First-principles data

r2SCAN+D3(BJ) run on In3Ga2P2Sb3 in C2 finished: directionally averaged hole effective mass (harmonic mean) = 0.097 m0
PBEsol+D3(BJ) run on CaZnGa4O8 in F-43m, No. 216 (remark: doubtful) finished: directionally averaged hole effective mass (harmonic mean) = 4.101 m0
r2SCAN+D3(BJ)-ATM run on Sc2ZnGeN4 in I-4, No. 82 (remark: doubtful) finished: directionally averaged hole effective mass (harmonic mean) = 3.301 m0
r²SCAN run on Cu2HgBr2ClI in P1, No. 1 finished: directionally averaged hole effective mass (harmonic mean) = 0.988 m0, maximum zone-centre vibrational frequency of the computational cell = 237.8 1/cm, ΔH_mix relative to Cu2HgBr3I (P1) and Cu2HgCl3I (P1) = -0.581 meV atom⁻¹
GGA-PBEsol run on SrInP in P3m1, No. 156 finished: directionally averaged hole effective mass (harmonic mean) = 0.248 m0, Hill-averaged shear modulus GH = 25.99 GPa, VRH Young's modulus = 64.74 GPa, elastic stiffness coefficient c11 = 86.43 GPa, elastic stiffness coefficient c12 = 23.40 GPa
r²SCAN run on RbMgAgTe2 in I-4m2, No. 119 (remark: doubtful: two programs disagree under PBEsol) finished: directionally averaged hole effective mass (harmonic mean) = 0.898 m0
r²SCAN run on Sr3Sc2O5Se in P4/mmm, No. 123 (remark: doubtful) finished: directionally averaged hole effective mass (harmonic mean) = 1.028 m0
revTPSS run on Cs2InP in Amm2, No. 38 finished: directionally averaged hole effective mass (harmonic mean) = 1.345 m0
MGGAC run on CdTlAs3O6 in R3, No. 146 (remark: doubtful) finished: directionally averaged hole effective mass (harmonic mean) = 1.324 m0
GGA-PBEsol run on Zn6TiO8 in Fm-3m finished: directionally averaged hole effective mass (harmonic mean) = 0.857 m0, Hill-averaged shear modulus GH = 55.59 GPa, VRH Young's modulus = 149.4 GPa, elastic stiffness coefficient c11 = 215.5 GPa, elastic stiffness coefficient c12 = 132.1 GPa
mBJ run on Sr3PbO4 in Amm2, No. 38 finished: directionally averaged hole effective mass (harmonic mean) = 0.350 m0
TASK run on Ag2HgSiO4 in Pmn21 (remark: doubtful) finished: directionally averaged hole effective mass (harmonic mean) = 2.979 m0